We ran DFT (r2SCAN) on IrN3O6 [R-3, #148] and found that its net moment is 0.00 μB per atom.
When ClPSi3 [Pca21, #29] is calculated with r2SCAN+rVV10, the net moment is 0.00 μB per atom.
When La2Nb6O36Te3W3 [P-3m1, #164] is calculated with DFT (r2SCAN), the net moment is 0.00 μB per atom.
We ran DFT (r2SCAN) on NbNi2Ti [P-3m1, #164] and found that its net moment is 0.09 μB per atom.
When thorium monocarbide (ThC) [C2/m, #12] is calculated with DFT (r2SCAN) (remark: the magnetic order is undecided), the net moment is 0.15 μB per atom.
When Ba5Nb2PbS10 [Fmm2, #42] is calculated with DFT (r2SCAN) (remark: the magnetic order is undecided), the net moment is 0.00 μB per atom.
We ran DFT (r2SCAN) on AlHf3N5 [Cmcm, #63] and found that its net moment is 0.00 μB per atom.
We ran hybrid DFT (HSE06) on Lu2RuO5 [C2/m] and found that its net moment is 0.00 μB per atom.